optB88-vdW gives the (010) surface of Ag2In5Sn (space group Cm) (4.8 Å film) an electron work function of 4.19 eV.
optB86b-vdW predicts that a two-dimensional structure of copper vanadium sulfide (Cu<sub>2</sub>VS<sub>4</sub>) (space group P-42m) (1L) has an electron work function of 6.09 eV.
r2SCAN gives the intermetallic CaMgGa<sub>3</sub> (100) surface (space group I-4m2) (8.5 Å thick) an electron work function of 3.74 eV.
HSE06 gives the intermetallic TiNi<sub>2</sub> (10-10) surface (space group P6<sub>3</sub>/mmc) (4.1 Å thick) an electron work function of 3.96 eV.
PBEsol gives the L12 In<sub>3</sub>Yb (111) surface (5.3 Å thick) (remark: doubtful) an electron work function of 3.63 eV.
r2SCAN+SOC predicts that the As<sub>2</sub>Ba<sub>2</sub>Mn<sub>3</sub>O<sub>2</sub> (100) surface (space group I4/mmm) (3.9 Å thick) (remark: not the ground state) has an electron work function of 2.39 eV.
EV93 predicts that the (100) surface of Ag5Sn (space group Cmmm) (8.4 Å film) has an electron work function of 3.61 eV.
r2SCAN+SOC predicts that a (11-20)-oriented surface of lanthanum phosphide (La<sub>3</sub>P<sub>2</sub>) (space group R-3m) (4.1 Å thick) has an electron work function of 2.26 eV.
r2SCAN gives a (111)-oriented surface of tantalum hydride (TaH<sub>2</sub>) (space group Fm-3m) (10.4 Å thick) an electron work function of 4.06 eV.
HSEsol gives a (001) slab of intermetallic Ir<sub>2</sub>Rh (t ≈ 11 Å, outermost Rh atoms replaced with Au) an electron work function of 5.67 eV.
r2SCAN gives the intermetallic YZrZn<sub>2</sub> (110) surface (space group Fm-3m) (4.8 Å thick) an electron work function of 2.99 eV.
PBEsol predicts that the intermetallic PtNiCu<sub>2</sub>Al<sub>6</sub> (010) surface (space group Cm) (8.3 Å thick) has an electron work function of 4.75 eV.
r2SCAN predicts that the intermetallic Mg<sub>3</sub>La<sub>3</sub>Pd<sub>2</sub>In (10-10) surface (space group P-62m) (13.0 Å thick) has an electron work function of 2.77 eV.
vdW-DF-C09 predicts that a two-dimensional structure of niobium sulfide (NbS<sub>2</sub>) (space group P-6m2) (1L) has an electron work function of 6.08 eV.
SG4 gives a (001)-oriented surface of zinc zirconium germanide (Zn<sub>2</sub>ZrGe<sub>2</sub>) (space group Cmcm) (9.5 Å thick) an electron work function of 4.34 eV.
LDA predicts that a (010) slab of AsScTe (roughly 8 angstroms thick, using the ordered phase's crystallographic axes, outermost arsenic atoms replaced by antimony) has an electron work function of 4.62 eV.
BLYP gives a (010)-oriented surface of hafnium nickel germanide (Hf<sub>2</sub>NiGe<sub>2</sub>) (space group C2/m) (3.9 Å thick) an electron work function of 4.04 eV.
HSE03 gives the intermetallic Mg<sub>2</sub>Pd<sub>3</sub>Sn (11-20) surface (space group P-3m1) (11.3 Å thick) an electron work function of 4.26 eV.
r2SCAN gives the intermetallic CaGa<sub>2</sub>Al (001) surface (space group Pnma) (5.6 Å thick) an electron work function of 3.77 eV.
r2SCAN+D4 gives the intermetallic YbAu<sub>2</sub> (110) surface (space group I4/mmm) (7.8 Å thick) an electron work function of 3.49 eV.
AM05 predicts that a (110) film of Zr2AsN (about 8 Å thick ({100} on the underlying cubic axes), with C for the outermost As) has an electron work function of 2.66 eV.
BEEF-vdW gives the intermetallic Mg<sub>7</sub>Sn (100) surface (space group I4/mmm) (6.7 Å thick) an electron work function of 3.82 eV.
PBEsol gives the intermetallic EuHg (110) surface (space group Pm-3m) (5.4 Å thick) an electron work function of 2.96 eV.
PBEsol predicts that the (010) surface of NiCuAl (space group Cmcm) (17.6 Å film) has an electron work function of 4.74 eV.